Computed values

| Crystal | Space group | Case | Method | Result |
|---|---|---|---|---|
| AgIO3 | Pbca | orbitals: Ag I O | r2SCAN+D4 | O p contribution to the monolayer conduction band minimum 19 % |
| Sc2Tc3Ru | P63/mmc | - | DFT (r2SCAN) | atomic volume 17 A^3/atom |
| Ba₂BiSnO₆ | No. 225 | - | r2SCAN, from the optical spectrum | free-carrier plasma frequency ω_p 2.89 eV |
| LiW₂N₄H₃ | No. 156 | - | vdW-DF3-opt2 | atomic volume 9 A^3/atom |